Computed values

ZrRuTe [F-43m], start: HSE06; G0W0@HSE06; excess of the least direct gap over the band gap by G0W0 from HSE06 0.13 eV